| Crystal | Space group | System | Theory | Remark | Result |
|---|---|---|---|---|---|
| intermetallic ScAl | Pm-3m, cubic | vanadium-for-aluminum substitution, chemical-potential range limited by precipitation of the pure elements or by vacancies forming spontaneously, without other compounds as competing phases | RPBE on r²SCAN geometries | not checked against measurements | solution energy of V under Sc-rich conditions, relative to bulk V -0.27 eV; solution energy of V under Al-rich conditions, relative to bulk V 0.59 eV |
| NiSi<sub>2</sub> (nickel silicide) | Fm-3m, cubic | gallium-for-silicon substitution (Ga<sub>Si</sub>) | PBEsol on r²SCAN geometries | not checked against measurements | Ga impurity formation energy, referenced to bulk Ga and bulk Si -0.15 eV |
| amorphous SiOₓ with x = 1.5 (modelled as Si44O66) | - | one Ar atom, at one cell's lowest site, centred 3.01 Å from the nearest atom of the undisturbed glass, closest contact Ar to O 3.06 Å | r²SCAN+rVV10 | not checked against measurements; the glass is a bond-switching model | binding energy of the dissolved species in the host (free gas as zero, negative if bound) -0.26 eV; E<sub>sol</sub>(with ZPE) − E<sub>sol</sub>(without ZPE) 0.01 eV |
| TaN | P-62m | Br trapped at a vacancy of N, Br next to 5 Ta and 6 N, including the vacancy's formation, Br taken from HBr with release of H2, removed N referred to the pure element | RPBE on rescaled r²SCAN geometries | not checked against measurements | dissolution energy neglecting zero-point vibrations 9.16 eV; impurity solution energy after r2SCAN zero-point correction 9.19 eV |
| an extra La atom in amorphous MgSiO3 | - | charge 0, mean over cells' lowest sites | PBEsol on r²SCAN geometries | not checked against measurements; a learned potential made the glass; charge or spin leaves the guest in some cells; the glass settled further in some cells | solution energy relative to bulk La -0.33 eV; solution energy referenced to the isolated La atom -5.08 eV |
| Ni<sub>2</sub>Si (nickel silicide) | Pnma, orthorhombic | lanthanum-for-nickel substitution (La<sub>Ni</sub>), lowest-energy inequivalent site | optB86b-vdW on r²SCAN geometries | not checked against measurements | La impurity formation energy, referenced to bulk La and bulk Ni 3.96 eV |
| NbC (niobium carbide) | Fm-3m, cubic | interstitial tantalum (Ta<sub>i</sub>) | r²SCAN | not checked against measurements; it pushes an atom of Nb off its site | solution energy of Ta relative to bulk Ta 10.03 eV |
| Pd | Fm-3m | interstitial I, most stable site, I taken from I2 gas | PBEsol on rescaled r²SCAN geometries | not checked against measurements; run without spin, though r2SCAN would give the crystal moments; the small cell strains the interstitial, raising its energy | dissolution energy neglecting zero-point vibrations 4.48 eV; impurity solution energy after r2SCAN zero-point correction 4.50 eV |
| W2C | P-31m | interstitial Be | optB86b-vdW on r²SCAN geometries | not checked against measurements | solution energy of Be relative to bulk Be 1.59 eV |
| Hf | P6<sub>3</sub>/mmc, hexagonal | substitutional titanium (Ti<sub>Hf</sub>) | r²SCAN | not checked against measurements | solution energy of Ti relative to bulk Ti 0.15 eV |
| intermetallic AuAl<sub>2</sub> | Fm-3m, cubic | phosphorus trapped by the gold vacancy, P coordinated by 8 Al, vacancy formation energy included, P from PH<sub>3</sub> releasing H<sub>2</sub>, removed Au referenced to elemental Au | r²SCAN | not checked against measurements | dissolution energy neglecting zero-point vibrations 0.95 eV; solution energy E<sub>sol</sub> including zero-point energy 0.74 eV |
| amorphous HfAl2O5 | - | one N2 molecule, at one cell's lowest site, centred 0.98 Å from the nearest atom of the undisturbed glass, closest contact N to Hf 2.36 Å | r²SCAN+rVV10 | not checked against measurements; a learned potential made the glass; bonds of the glass change; for the intact gas, which may also react with the glass | binding energy of the dissolved species in the host (free gas as zero, negative if bound) 0.81 eV; E<sub>sol</sub>(with ZPE) − E<sub>sol</sub>(without ZPE) 0.08 eV |
| Zr | P6<sub>3</sub>/mmc, hexagonal | substitutional palladium (Pd<sub>Zr</sub>) | optB86b-vdW on r²SCAN geometries | not checked against measurements | solution energy of Pd relative to bulk Pd -0.67 eV |
| intermetallic PtAl<sub>2</sub> | Fm-3m, cubic | bromine trapped by the aluminum vacancy, Br coordinated by 4 Pt and 6 Al, vacancy formation energy included, Br from HBr releasing H<sub>2</sub>, removed Al referenced to elemental Al | r²SCAN | not checked against measurements | dissolution energy neglecting zero-point vibrations 3.11 eV; solution energy E<sub>sol</sub> including zero-point energy 3.10 eV |
| RuTi | Pm-3m | Ga on Ti's site, rich limits set by the pure elements or spontaneous vacancies, ignoring other compounds | RPBE on r²SCAN geometries | not checked against measurements | solution energy of Ga under Ru-rich conditions, relative to bulk Ga -1.24 eV; solution energy of Ga under Ti-rich conditions, relative to bulk Ga 0.25 eV |
| intermetallic OsAl | Pm-3m, cubic | interstitial phosphorus (P<sub>i</sub>), lowest-energy site, P coordinated by 2 Al and 4 Os, P from PH<sub>3</sub> with H<sub>2</sub> as by-product | r²SCAN | not checked against measurements | dissolution energy neglecting zero-point vibrations 3.71 eV; solution energy E<sub>sol</sub> including zero-point energy 3.57 eV |
| intermetallic IrAl | Pm-3m, cubic | palladium-for-aluminum substitution (Pd<sub>Al</sub>) | optB86b-vdW on r²SCAN geometries | not checked against measurements; may not be converged with the cell's size | Pd impurity formation energy, referenced to bulk Pd and bulk Al 1.83 eV |
| TiB2 | P6/mmm | Rh on Ti's site | optB86b-vdW on r²SCAN geometries | not checked against measurements; may not be converged with the cell's size | Rh impurity formation energy, referenced to bulk Rh and bulk Ti 4.51 eV |
| NbAl3 | I4/mmm | Na on Al's site, the lowest of the inequivalent sites | r²SCAN | not checked against measurements | Na impurity formation energy, referenced to bulk Na and bulk Al 2.67 eV |
| interstitial Bi in amorphous La<sub>2</sub>O<sub>3</sub> | - | charge q = -1, E<sub>F</sub> − E<sub>VBM</sub> = E<sub>g</sub>/2, mean of the per-cell minimum-energy sites | DD-PBE0 on r²SCAN geometries | not checked against measurements; a learned potential made the glass; the glass settled further in some cells; this method may prefer other sites | solution energy referenced to the isolated Bi atom -1.25 eV |
| NbN (niobium nitride) | P-6m2, hexagonal | cadmium-for-nitrogen substitution (Cd<sub>N</sub>), chemical-potential range limited by precipitation of the pure elements or by vacancies forming spontaneously, without other compounds as competing phases | RPBE on r²SCAN geometries | not checked against measurements; a structure wasn't relaxed in its final electronic state | solution energy of Cd under Nb-rich conditions, relative to bulk Cd 9.86 eV; solution energy of Cd under N-rich conditions, relative to bulk Cd 11.77 eV |
| Y<sub>2</sub>Si<sub>2</sub>O<sub>7</sub> with an amorphous structure | - | one Ar atom, site of lowest insertion energy in one supercell, nearest atom of the unperturbed glass 2.56 Å from its center, tightest contact Ar–O 2.74 Å | r²SCAN on r²SCAN+rVV10 geometries | not checked against measurements; a learned potential made the glass | binding energy of the dissolved species in the host (free gas as zero, negative if bound) 0.58 eV |
| Mo<sub>3</sub>Si (molybdenum silicide) | Pm-3n, cubic | ruthenium-for-silicon substitution (Ru<sub>Si</sub>), chemical-potential range limited by precipitation of the pure elements or by vacancies forming spontaneously, without other compounds as competing phases | optB86b-vdW on r²SCAN geometries | not checked against measurements | solution energy of Ru under Mo-rich conditions, relative to bulk Ru 0.49 eV; solution energy of Ru under Si-rich conditions, relative to bulk Ru 1.72 eV |
| TiC (titanium carbide) | Fm-3m, cubic | interstitial gallium (Ga<sub>i</sub>) | r²SCAN | not checked against measurements; it pushes an atom of C off its site | solution energy of Ga relative to bulk Ga 6.28 eV |
| ZrB<sub>2</sub> (zirconium boride) | P6/mmm, hexagonal | interstitial carbon (C<sub>i</sub>), most favorable site, C 2-fold coordinated to B, μ_C referenced to CH<sub>4</sub> consumed and H<sub>2</sub> formed | PBEsol on rescaled r²SCAN geometries | not checked against measurements | dissolution energy neglecting zero-point vibrations 5.86 eV; impurity solution energy after r2SCAN zero-point correction 5.36 eV |
| intermetallic RhAl | Pm-3m, cubic | calcium-for-aluminum substitution (Ca<sub>Al</sub>) | r²SCAN | not checked against measurements | Ca impurity formation energy, referenced to bulk Ca and bulk Al 2.16 eV |